First-principles data

Ni, (111) thin film, about 10 Å thick, with Au for the outermost Ni; GGA-PBE; density of states N(E) averaged over approximately EF ± 0.2 eV 1.209 states/eV per atom; DOS spin polarization near EF -72.39 %; largest on-site spin moment 0.728 Bohr magnetons
CdI2-type VTe2, two-dimensional (2D) nanosheet, 3 layers; DFT-LDA; density of states N(E) averaged over approximately EF ± 0.2 eV 0.847 states/eV per atom; DOS spin polarization near EF -0.96 %; largest on-site spin moment 0.183 Bohr magnetons
orthorhombic CuSe2, (100) surface plane, 10.1 Å film; revPBE; density of states N(E) averaged over approximately EF ± 0.2 eV 0.621 states/eV per atom
RhTe2 (#58); AM05; density of states N(E) averaged over approximately EF ± 0.2 eV 0.723 states/eV per atom
Al3Co, (111) thin film, about 11 Å thick, with Sb for the outermost Al; DFT-LDA; density of states N(E) averaged over approximately EF ± 0.2 eV 0.595 states/eV per atom
MoAlB MAB phase, (001) surface plane, 7.7 Å film; GGA-PBE; density of states N(E) averaged over approximately EF ± 0.2 eV 0.498 states/eV per atom
Ti2CoAl3 (#99); GGA-PBEsol; density of states N(E) averaged over approximately EF ± 0.2 eV 0.811 states/eV per atom; Hill shear modulus 45.75 GPa; VRH Young's modulus 122.6 GPa; C11 190.9 GPa; C12 84.91 GPa; C13 114.4 GPa
TiNbGe2Si2 (#5); GGA-PBE; density of states N(E) averaged over approximately EF ± 0.2 eV 0.295 states/eV per atom
In, (111) thin film, about 8 Å thick, with Au for the outermost In; GGA-PBE (remark: doubtful); density of states N(E) averaged over approximately EF ± 0.2 eV 0.459 states/eV per atom
hcp Ag (#194); r2SCAN meta-GGA; density of states N(E) averaged over approximately EF ± 0.2 eV 0.271 states/eV per atom; average Fermi velocity 13.85 10⁵ m/s
W3GeSi5 (#42), (010) surface plane, 13.7 Å film; DFT-LDA; density of states N(E) averaged over approximately EF ± 0.2 eV 0.462 states/eV per atom
YCo2Ge2 (I4/mmm), (100) surface, 3.9 Å film; GGA-PBE; density of states N(E) averaged over approximately EF ± 0.2 eV 0.945 states/eV per atom
CoNiSi2, (010) film, about 12 Å thick (on the ordered crystal's own axes), with Pt for the outermost Co; GGA-PBEsol; density of states N(E) averaged over approximately EF ± 0.2 eV 0.408 states/eV per atom
PdTaNbS6 (#8), two-dimensional (2D) nanosheet, 1 layer; DFT-LDA; density of states N(E) averaged over approximately EF ± 0.2 eV 0.152 states/eV per atom
HfSi2 (#70), (100) surface plane, 6.3 Å film; GGA-PBE; density of states N(E) averaged over approximately EF ± 0.2 eV 0.561 states/eV per atom
AgAl (R-3m), (11-20) surface, 10.2 Å film; GGA-PBE; density of states N(E) averaged over approximately EF ± 0.2 eV 0.383 states/eV per atom